We ran HSE06@PBE on neutral aluminum on the gallium site (Al_Ga) in In2GaAlO6 [No. 146] (periodic cell with 40 atoms) and found that its computed widest gap near the Fermi level is 3.499 eV and its computed gap between filled and empty levels is 3.499 eV.